First-principles data

Q: What does DFT-r2SCAN give for NbTa2Fe3 (P4/mmm)?
A: The atomic volume is 14.4 Å³/atom.